Computed values

The H_i–C_O pair in β-Ga2O3 [No. 12] (defect charge +1, O site with CN = 3, C1 point symmetry) was studied in RPBE at r²SCAN's lattice, where its bond length r(H–O) at the defect centre (80-site cell, one-point Brillouin-zone sampling) equals 1.051 Å, its hydrogen–oxygen contact distance to the closest acceptor in front of the defect's H (supercell of 80 sites, single-k-point sampling) equals 1.454 Å and its bond length r(C–O) at the defect centre (80-site cell, one-point Brillouin-zone sampling) equals 1.596 Å.